First-principles data

We ran PBEsol on wurtzite zinc monosulfide (10-10) (slab thickness = 6.6 Å) and found that its electron affinity is 3.59 eV. Measurements on ZnS (cubic, F-43m) find an electron affinity of 3.9 eV (298 K).
We ran PBE on a (11-20)-cut slab of lithium gallium ditelluride (roughly 11 angstroms thick, using the ordered phase's crystallographic axes, outermost tellurium atoms replaced by selenium) and found that its electron affinity is 4.49 eV.
When an atomically thin sheet of In3Al2GaS3Se3 is calculated with PBEsol (remark: doubtful), the electron affinity is 3.61 eV.
When alpha-quartz silicon(IV) oxide (0001) (space group P3121) (slab thickness = 5.4 Å) is calculated with r2SCAN, the electron affinity is 4.47 eV. When SiO2 (amorphous) is measured, the electron affinity is 0.9 eV (298 K).